Compound	Space group	Method	Number of electrons in occupied 4s states per Ga atom	Centre of gravity of the occupied Ga 4s states with respect to the Fermi energy [eV]	Number of electrons in occupied 4p states per Ga atom	Centre of gravity of the occupied Ga 4p states with respect to the Fermi energy [eV]
GaAgLa	P-6m2, no. 187	r²SCAN	1.3	-6.16	2.3	-1.71